DFT results

formula; symmetry; case; experiment; method; remark; result
SnS2; R-3m; -; -; vdW-DF-cx; -; "arithmetic mean of the Voigt and Reuss shear moduli 23.84 GPa; modulus of elasticity (Hill average) 58.63 GPa; C11 123.2 GPa; C12 29.29 GPa; C13 14.35 GPa"
Cs₂La₂SSe₃; #156; -; -; SevenNet-l3i5 (machine-learned potential); -; "arithmetic mean of the Voigt and Reuss shear moduli 14.18 GPa; modulus of elasticity (Hill average) 36.59 GPa; C11 51.26 GPa; C12 20.94 GPa; C13 18.04 GPa; C33 45.74 GPa"
Ta3VMoC5; Cm; -; -; PET-OMat-S (machine-learned potential); -; "arithmetic mean of the Voigt and Reuss shear moduli 176.8 GPa; modulus of elasticity (Hill average) 445.1 GPa; ν (Hill average) 0.259; longitudinal sound velocity v_l (polycrystalline) 6.838 km s⁻¹; shear sound speed (polycrystalline) 3.900 km s⁻¹; Θ_D (elastic) 585.4 K"
Ru₄Cu₃Al₃; #8; -; -; PET-OMat-S (machine-learned potential); -; "arithmetic mean of the Voigt and Reuss shear moduli 58.74 GPa; modulus of elasticity (Hill average) 158.3 GPa; ν (Hill average) 0.348; longitudinal sound velocity v_l (polycrystalline) 5.458 km s⁻¹; shear sound speed (polycrystalline) 2.638 km s⁻¹; Θ_D (elastic) 372.6 K"
YbGaO3; Pnma; -; -; MACE-MPA-0 (machine-learned potential); -; "arithmetic mean of the Voigt and Reuss shear moduli 35.23 GPa; modulus of elasticity (Hill average) 97.11 GPa; ν (Hill average) 0.378; longitudinal sound velocity v_l (polycrystalline) 4.589 km s⁻¹; shear sound speed (polycrystalline) 2.030 km s⁻¹; Θ_D (elastic) 304.0 K"
Cu2CdSnS2Se2; P1; P1 order with 50% unlike pairs; -; PET-MAD-S 1.6 (machine-learned potential); -; "arithmetic mean of the Voigt and Reuss shear moduli 22.38 GPa; modulus of elasticity (Hill average) 59.92 GPa; max. Γ phonon freq. (computed cell) 304.7 1/cm; ΔE vs. C2 order 16.35 meV atom⁻¹; ν (Hill average) 0.339; longitudinal sound velocity v_l (polycrystalline) 4.166 km s⁻¹"
RuGa₂; #123; -; -; MACE-MPA-0 (machine-learned potential); -; "arithmetic mean of the Voigt and Reuss shear moduli 43.00 GPa; modulus of elasticity (Hill average) 113.9 GPa; C11 183.1 GPa; C12 43.42 GPa; C13 84.34 GPa; C33 188.9 GPa"
orthorhombic perovskite magnesium titanate; #62; -; MgTiO3 (ilmenite structure, R-3): longitudinal speed of sound 8.38 km/s (polycrystal), transverse speed of sound 4.49 km/s (polycrystal); SG4; -; "arithmetic mean of the Voigt and Reuss shear moduli 111.3 GPa; modulus of elasticity (Hill average) 280.2 GPa; ν (Hill average) 0.258; longitudinal sound velocity v_l (polycrystalline) 9.149 km s⁻¹; shear sound speed (polycrystalline) 5.225 km s⁻¹"
Hf₃Nb₂Pt; #65; -; -; SevenNet-l3i5 (machine-learned potential); -; "arithmetic mean of the Voigt and Reuss shear moduli 14.92 GPa; modulus of elasticity (Hill average) 43.29 GPa; ν (Hill average) 0.450; longitudinal sound velocity v_l (polycrystalline) 3.563 km s⁻¹; shear sound speed (polycrystalline) 1.071 km s⁻¹; Θ_D (elastic) 135.0 K"
PrScSb; #139; -; -; PET-OMat-S (machine-learned potential); -; "arithmetic mean of the Voigt and Reuss shear moduli 32.92 GPa; modulus of elasticity (Hill average) 84.08 GPa; C11 95.73 GPa; C12 48.34 GPa; C13 41.54 GPa; C33 111.7 GPa"
TaMo₂Si₂C₅; #156; -; -; SevenNet-l3i5 (machine-learned potential); -; "arithmetic mean of the Voigt and Reuss shear moduli 42.07 GPa; modulus of elasticity (Hill average) 118.1 GPa; C11 289.6 GPa; C12 120.1 GPa; C13 175.0 GPa; C33 343.0 GPa"
V₇Pd₉; #139; -; -; MACE-MPA-0 (machine-learned potential); -; "arithmetic mean of the Voigt and Reuss shear moduli 77.49 GPa; modulus of elasticity (Hill average) 201.8 GPa; C11 224.1 GPa; C12 153.3 GPa; C13 126.8 GPa; C33 269.6 GPa"
MnFeCo2As2; Pmc21; -; -; MACE-MPA-0 (machine-learned potential); -; "arithmetic mean of the Voigt and Reuss shear moduli 53.73 GPa; modulus of elasticity (Hill average) 143.0 GPa; ν (Hill average) 0.331; longitudinal sound velocity v_l (polycrystalline) 5.125 km s⁻¹; shear sound speed (polycrystalline) 2.577 km s⁻¹; Θ_D (elastic) 366.4 K"
Sc₄Sn₃Ge; #25; -; -; MACE-MPA-0 (machine-learned potential); -; "arithmetic mean of the Voigt and Reuss shear moduli 39.59 GPa; modulus of elasticity (Hill average) 100.6 GPa; ν (Hill average) 0.271; longitudinal sound velocity v_l (polycrystalline) 4.759 km s⁻¹; shear sound speed (polycrystalline) 2.668 km s⁻¹; Θ_D (elastic) 312.2 K"
ScInBr₆; #225; -; -; PET-MAD-S 1.6+D3(BJ) (machine-learned potential); -; "arithmetic mean of the Voigt and Reuss shear moduli 15.49 GPa; modulus of elasticity (Hill average) 40.72 GPa; C11 78.59 GPa; C12 15.50 GPa; C44 9.21 GPa; ν (Hill average) 0.314"
BiTl₂FeO₆; #146; -; -; DFT (PBEsol); not the ground state; "arithmetic mean of the Voigt and Reuss shear moduli 37.19 GPa; modulus of elasticity (Hill average) 101.4 GPa; C11 201.1 GPa; C12 111.4 GPa; C13 94.95 GPa; C33 136.4 GPa"
Sr₃LaSe₄; #65; -; -; MACE-MPA-0 (machine-learned potential); -; "arithmetic mean of the Voigt and Reuss shear moduli 29.07 GPa; modulus of elasticity (Hill average) 72.05 GPa; ν (Hill average) 0.239; longitudinal sound velocity v_l (polycrystalline) 4.147 km s⁻¹; shear sound speed (polycrystalline) 2.429 km s⁻¹; Θ_D (elastic) 257.4 K"
RbRhS2; R-3m; -; -; WC; -; "arithmetic mean of the Voigt and Reuss shear moduli 38.60 GPa; modulus of elasticity (Hill average) 98.44 GPa; C11 155.1 GPa; C12 48.83 GPa; C13 44.42 GPa"
La₂AsSe; #69; -; -; PET-OMat-S (machine-learned potential); -; "arithmetic mean of the Voigt and Reuss shear moduli 34.51 GPa; modulus of elasticity (Hill average) 88.07 GPa; max. Γ phonon freq. (computed cell) 170.7 1/cm; ΔE vs. Pmmn order -1.398 meV atom⁻¹; ν (Hill average) 0.276; longitudinal sound velocity v_l (polycrystalline) 4.253 km s⁻¹"
Hf₃C₂N; #164; -; -; PET-OMat-S (machine-learned potential); -; "arithmetic mean of the Voigt and Reuss shear moduli 176.1 GPa; modulus of elasticity (Hill average) 425.2 GPa; C11 478.2 GPa; C12 124.5 GPa; C13 128.4 GPa; C33 461.4 GPa"
Cu₂HgAl₂S₅; #9; -; -; MACE-MPA-0 (machine-learned potential); -; "arithmetic mean of the Voigt and Reuss shear moduli 21.00 GPa; modulus of elasticity (Hill average) 55.80 GPa; max. Γ phonon freq. (computed cell) 452.9 1/cm; relative energy taking the Cm atomic ordering with 68% unlike-species pairs as zero 19.47 meV atom⁻¹; ν (Hill average) 0.329; longitudinal sound velocity v_l (polycrystalline) 4.351 km s⁻¹"
FeSi-type PtAl; -; -; -; PET-OMat-S (machine-learned potential); -; "arithmetic mean of the Voigt and Reuss shear moduli 73.90 GPa; modulus of elasticity (Hill average) 195.4 GPa; C11 286.5 GPa; C12 131.3 GPa; C44 71.52 GPa; ν (Hill average) 0.322"
EuAuAg; #12; -; -; SevenNet-l3i5 (machine-learned potential); -; "arithmetic mean of the Voigt and Reuss shear moduli 14.35 GPa; modulus of elasticity (Hill average) 39.62 GPa; ν (Hill average) 0.381; longitudinal sound velocity v_l (polycrystalline) 2.694 km s⁻¹; shear sound speed (polycrystalline) 1.182 km s⁻¹; Θ_D (elastic) 136.6 K"
Zr₅N₄; #166; -; -; PET-MAD-S 1.6 (machine-learned potential); -; "arithmetic mean of the Voigt and Reuss shear moduli 92.55 GPa; modulus of elasticity (Hill average) 233.5 GPa; C11 310.1 GPa; C12 88.03 GPa; C13 99.30 GPa; C33 275.3 GPa"
Mn₂Fe₃Ge; #194; -; -; PET-OMat-S (machine-learned potential); -; "arithmetic mean of the Voigt and Reuss shear moduli 44.55 GPa; modulus of elasticity (Hill average) 123.8 GPa; C11 250.1 GPa; C12 138.7 GPa; C13 150.8 GPa; C33 318.8 GPa"
CeFe₃B₂; #191; -; -; PET-OMat-S (machine-learned potential); -; "arithmetic mean of the Voigt and Reuss shear moduli 100.5 GPa; modulus of elasticity (Hill average) 257.8 GPa; C11 328.1 GPa; C12 141.0 GPa; C13 127.2 GPa; C33 337.1 GPa"
InGa3SbAs3; P1; on the lattice of InAl3SbAs3; -; PET-OMat-S (machine-learned potential); -; "arithmetic mean of the Voigt and Reuss shear moduli 30.91 GPa; modulus of elasticity (Hill average) 77.86 GPa; ν (Hill average) 0.260; longitudinal sound velocity v_l (polycrystalline) 4.259 km s⁻¹; shear sound speed (polycrystalline) 2.427 km s⁻¹; Θ_D (elastic) 269.3 K"
HfZrAg8; C2/m; -; -; PET-MAD-S 1.6 (machine-learned potential); -; "arithmetic mean of the Voigt and Reuss shear moduli 34.75 GPa; modulus of elasticity (Hill average) 93.91 GPa; ν (Hill average) 0.351; longitudinal sound velocity v_l (polycrystalline) 3.819 km s⁻¹; shear sound speed (polycrystalline) 1.830 km s⁻¹; Θ_D (elastic) 233.2 K"
BaSr₃Ce₂O₆; #5; -; -; SevenNet-l3i5 (machine-learned potential); -; "arithmetic mean of the Voigt and Reuss shear moduli 44.94 GPa; modulus of elasticity (Hill average) 115.2 GPa; ν (Hill average) 0.281; longitudinal sound velocity v_l (polycrystalline) 4.919 km s⁻¹; shear sound speed (polycrystalline) 2.713 km s⁻¹; Θ_D (elastic) 346.1 K"
Co₃GeSi; #63; -; -; PET-OMat-S (machine-learned potential); -; "arithmetic mean of the Voigt and Reuss shear moduli 75.25 GPa; modulus of elasticity (Hill average) 198.5 GPa; ν (Hill average) 0.319; longitudinal sound velocity v_l (polycrystalline) 6.083 km s⁻¹; shear sound speed (polycrystalline) 3.136 km s⁻¹; Θ_D (elastic) 456.1 K"
Hf2ReRh; P4/mmm; -; -; PET-OMat-S (machine-learned potential); -; "arithmetic mean of the Voigt and Reuss shear moduli 84.10 GPa; modulus of elasticity (Hill average) 219.8 GPa; C11 309.4 GPa; C12 147.6 GPa; C13 116.4 GPa; C33 324.5 GPa"
Sr₈RuPtO₁₂; #148; -; -; MACE-MPA-0 (machine-learned potential); -; "arithmetic mean of the Voigt and Reuss shear moduli 44.69 GPa; modulus of elasticity (Hill average) 115.4 GPa; C11 144.8 GPa; C12 66.65 GPa; C13 54.83 GPa; C33 191.6 GPa"